Calculated properties

1. hydroxylated β-Ga2O3(010), with 5.8 terminal OH and 5.8 bridging OH per nm², surface O atom (bonded to 2 Ga, and to Ga of the adsorbate; 1.7 Å below the adsorbate-free surface's top heavy atom) beside the adsorbed product of the step O-GaEt2* + O3 → O-GaEt(CH2CH2-OOOH)* (earlier: GaEt3 binds at O-H and loses Et as C2H6), coverage 0.73 per nm²: PBEsol ΔSCF on r²SCAN+rVV10 geometries (remark: its lab check passed, but had no case like this; the product may have lower forms) core-level O 1s binding energy (from the vacuum level of the adsorbate-free surface, calibrated to one measured line) 535.90 eV, core-level O 1s binding-energy shift (relative to the substrate's own line) 0.13 eV
2. adsorbate-free Mo(110), O atom (bonded to S, and to 2 Mo of the surface; one of 2 alike) of intact adsorbed SO2, coverage 0.89 × 10¹⁴ cm⁻²: RPBE ΔSCF on r²SCAN+rVV10 geometries (remark: at best metastable, as a reacted form is lower) core-level O 1s binding energy (from the Fermi level, calibrated to one measured line) 530.99 eV
3. a-SiO2 (4.1 OH/nm²), surface O atom (bonded to Si, and to Ta of the adsorbate; accepting an H bond from O; 0.2 Å below the adsorbate-free surface's top heavy atom; one of 2 alike) beside the adsorbed product of the step O-H* + O-Ta(NMe2)4* → (O)2Ta(NMe2)3* + HNMe2 (earlier: Ta(NMe2)5 binds at O-H and loses NMe2 as HNMe2), coverage 0.69 × 10¹⁴ cm⁻²: PBEsol ΔSCF on r²SCAN+rVV10 geometries (remark: its lab check passed, but had no case like this; one small patch, and a learned potential made the glass; the surface is metastable, as it has a lower form; the product may have lower forms) core-level O 1s binding energy (from the vacuum level of the adsorbate-free surface, calibrated to one measured line) 536.45 eV, core-level O 1s binding-energy shift (relative to the substrate's own line) -1.71 eV
4. amorphous HfO2 surface at a coverage of 6.7 F atoms per nm², O atom (bonded to H and C, and to Hf of the surface; donating an H bond to F) of intact adsorbed MeOH, coverage 0.84 × 10¹⁴ cm⁻²: r²SCAN ΔSCF on r²SCAN+rVV10 geometries (remark: its lab check passed, but had no case like this; one small patch, and a learned potential made the glass; the surface is metastable, as it has a lower form; a bond of the surface opens) core-level O 1s binding energy (from the vacuum level of the adsorbate-free surface, calibrated to one measured line) 539.54 eV, core-level O 1s binding-energy shift (relative to the substrate's own line) 3.91 eV, initial-state part of the O 1s shift (relative to the substrate's own line) 2.10 eV, final-state (screening) part of the O 1s shift (relative to the substrate's own line) 1.81 eV
5. bare (111) surface of cubic bixbyite In2O3, O atom (bonded to H and C, and to In of the surface; donating an H bond to O) of intact adsorbed iPrOH, coverage 0.56 × 10¹⁴ cm⁻²: r²SCAN ΔSCF on r²SCAN+rVV10 geometries core-level O 1s binding energy (from the vacuum level of the adsorbate-free surface, calibrated to one measured line) 537.91 eV, core-level O 1s binding-energy shift (relative to the substrate's own line) 2.97 eV, initial-state part of the O 1s shift (relative to the substrate's own line) 1.41 eV, final-state (screening) part of the O 1s shift (relative to the substrate's own line) 1.56 eV
6. adsorbate-free Pd(111), O atom (bonded to H and C) of intact adsorbed acetic acid, coverage 0.95 × 10¹⁴ cm⁻²: r²SCAN ΔSCF on r²SCAN+rVV10 geometries core-level O 1s binding energy (from the Fermi level, calibrated to one measured line) 533.00 eV
7. a-Al2O3 (7.2 OH/nm²), surface O atom (bonded to H and 2 Al; donating an H bond to O; 3.4 Å below the adsorbate-free surface's top heavy atom) beside intact adsorbed Hf(MeCp)2Me(OMe), coverage 0.45 × 10¹⁴ cm⁻²: r²SCAN ΔSCF on r²SCAN+rVV10 geometries (remark: its lab check passed, but had no case like this; one small patch, and a learned potential made the glass; the surface is metastable, as it has a lower form; a bond of the surface opens) core-level O 1s binding energy (from the vacuum level of the adsorbate-free surface, calibrated to one measured line) 536.81 eV, core-level O 1s binding-energy shift (relative to the substrate's own line) 0.78 eV, initial-state part of the O 1s shift (relative to the substrate's own line) 0.38 eV, final-state (screening) part of the O 1s shift (relative to the substrate's own line) 0.40 eV
8. hydroxylated hexagonal La2O3(0001) surface at a coverage of 10.0 OH nm⁻², O atom (in C2H3O2; bonded to C, and to La of the surface; accepting an H bond from O; one of 2 alike) of reacted acetic acid (split into C2H3O2 (on La) and H (on O)), coverage 0.83 × 10¹⁴ cm⁻²: HSE06 ΔSCF on r²SCAN+rVV10 geometries (remark: its lab check passed, but had no case like this; one of several forms of this termination; the surface is metastable, as it has a lower form; other products may be lower; a little less sure, as it converged slowly) core-level O 1s binding energy (from the vacuum level of the adsorbate-free surface, calibrated to one measured line) 535.31 eV
9. adsorbate-free Cu(111), O atom (bonded to C and Si, and to Cu of the surface) of intact adsorbed Si(OEt)4, coverage 0.67 × 10¹⁴ cm⁻²: RPBE ΔSCF on r²SCAN+rVV10 geometries (remark: its lab check passed, but had no case like this) core-level O 1s binding energy (from the Fermi level, calibrated to one measured line) 532.63 eV
10. AlN(0001), with OH on three in four of the top Al atoms and H2O on the rest, surface O atom (bonded to 2 H and Al; donating an H bond to Cl, donating an H bond to O; level with the adsorbate-free surface's top heavy atom) beside intact adsorbed SiCl4, coverage 1.00 per nm²: PBEsol ΔSCF on r²SCAN+rVV10 geometries (remark: its lab check passed, but had no case like this; the slab has an unscreened polarization field; the surface is metastable, as it has a lower form; partly dissociated, with a bond stretched by over 18%; the slab's own field lowers the top's lines by roughly 0.55 eV against the substrate's; a bond of the surface opens) core-level O 1s binding energy (from the vacuum level of the adsorbate-free surface, calibrated to one measured line) 537.76 eV
11. hydroxylated hexagonal (wurtzite) ZnO(10-10) with terminal OH at 3.0, bridging OH at 3.0 and H2O at 3.0 per nm², surface O atom (bonded to H and Zn, and to Hf of the adsorbate; accepting an H bond from O; 0.1 Å above the adsorbate-free surface's top heavy atom) beside the adsorbed product of the step O-H* + Hf(NEtMe)4 → O-Hf(NEtMe)3* + HNEtMe, coverage 0.75 × 10¹⁴ cm⁻²: HSE06 ΔSCF on r²SCAN+rVV10 geometries (remark: its lab check passed, but had no case like this; the product may have lower forms) core-level O 1s binding energy (from the vacuum level of the adsorbate-free surface, calibrated to one measured line) 536.51 eV, core-level O 1s binding-energy shift (relative to the substrate's own line) 1.56 eV
12. clean InP(110) slab, O atom (bonded to H and O) of intact adsorbed H2O2, coverage 0.68 × 10¹⁴ cm⁻²: HSE06 ΔSCF on r²SCAN+rVV10 geometries (remark: its lab check passed, but had no case like this; at best metastable, as a reacted form is lower; less sure, as electrons probably drifted into a level that the hole pulls down) core-level O 1s binding energy (from the vacuum level of the adsorbate-free surface, calibrated to one measured line) 538.14 eV
13. adsorbate-free Al(111), O atom (bonded to Ru, and to Al of the surface; one of 3 alike) of intact adsorbed RuO4, coverage 0.91 × 10¹⁴ cm⁻²: PBEsol ΔSCF on r²SCAN+rVV10 geometries (remark: its lab check passed, but had no case like this; at best metastable, as a reacted form is lower) core-level O 1s binding energy (from the Fermi level, calibrated to one measured line) 529.74 eV
14. bare GaN(10-10), O atom (in O4Ru; bonded to Ru, and to 2 Ga of the surface) of reacted RuO4 (split into O3Ru (on Ga and N) and O (on Ga)), coverage 1.01 per nm²: PBEsol ΔSCF on r²SCAN+rVV10 geometries (remark: its lab check passed, but had no case like this; other products may be lower; less sure, as electrons probably drifted into a level that the hole pulls down) core-level O 1s binding energy (from the vacuum level of the adsorbate-free surface, calibrated to one measured line) 534.79 eV
15. clean (0001) surface of β-Si3N4, O atom (bonded to N, and to Si of the surface) of intact adsorbed N2O, coverage 0.67 × 10¹⁴ cm⁻²: r²SCAN ΔSCF on r²SCAN+rVV10 geometries (remark: its lab check passed, but had no case like this; the surface is metastable, as it has a lower form; less sure, as electrons probably drifted into a level that the hole pulls down) core-level O 1s binding energy (from the vacuum level of the adsorbate-free surface, calibrated to one measured line) 538.71 eV
16. (-111)-oriented monoclinic ZrO2 after surface hydroxylation (4.5 × 10¹⁴ OH/cm² in bridging sites), O atom (bonded to C and Al, and to Zr of the surface) of intact adsorbed AlMe2(OiPr), coverage 0.75 × 10¹⁴ cm⁻²: HSE06 ΔSCF on r²SCAN+rVV10 geometries (remark: its lab check passed, but had no case like this; a bond of the surface opens) core-level O 1s binding energy (from the vacuum level of the adsorbate-free surface, calibrated to one measured line) 536.16 eV, core-level O 1s binding-energy shift (relative to the substrate's own line) 1.52 eV